{"formula": "In-Ga-Zn oxide (amorphous, 5:1:3 metal atomic ratio)", "case": "In atom (bonded to 5 O; 3.62 Å from the defect) at an O vacancy holding one H (charge +1; as H on metal; the missing O was bonded to 1 In, 1 Ga and 1 Zn; nearest metals Ga at 1.7 Å, Zn at 1.8 Å, In at 2.3 Å, Zn at 3.4 Å and In at 3.5 Å)", "xc": "HSE06 on r²SCAN geometries", "remark": "such values missed their lab check, which had only other elements; a learned potential made the glass; the sign means little, as η is near 1", "¹¹⁵In quadrupolar coupling constant C_Q [MHz]": -343}
{"formula": "In-Ga-Zn oxide (amorphous, 2:3:1 metal atomic ratio)", "case": "In atom (bonded to 5 O; to 4 O without the defect; 1.75 Å from the defect) at an O vacancy (charge +2; the missing O was bonded to 2 In and 1 Ga; nearest metals In at 1.7 Å, Ga at 2.1 Å, In at 2.5 Å, Ga at 2.8 Å and Zn at 3.0 Å)", "xc": "r2SCAN meta-GGA", "remark": "such values missed their lab check, which had only other elements; a learned potential made the glass; includes a lasting rearrangement of the glass", "¹¹⁵In quadrupolar coupling constant C_Q [MHz]": 114, "quadrupolar asymmetry": 0.86}
{"formula": "amorphous In-Zn-O with In:Zn = 1:5", "case": "In atom (bonded to 5 O at 2.07 to 2.28 Å), sample 4, generated by quenching, no defect introduced", "xc": "r²SCAN with semicore states", "remark": "such values missed their lab check, which had only other elements; a learned potential made the glass; the sign means little, as η is near 1", "¹¹⁵In quadrupolar coupling constant C_Q [MHz]": -107}
{"formula": "amorphous In-Ga-O with In:Ga = 3:1", "case": "In atom (bonded to 6 O; to 5 O without the defect; 3.62 Å from the defect) at an O vacancy with one H 3.2 Å away (charge -1; as H on metal; the missing O was bonded to 4 In; the metals nearest to the vacant site are In at 1.8 Å, In at 1.8 Å, In at 2.4 Å, In at 3.8 Å and In at 3.8 Å)", "xc": "HSE06 on r²SCAN geometries", "remark": "such values missed their lab check, which had only other elements; a learned potential made the glass; metals trap two of the electrons, and in HSE06 such forms are almost never as stable as charge +1", "¹¹⁵In quadrupolar coupling constant C_Q [MHz]": 126}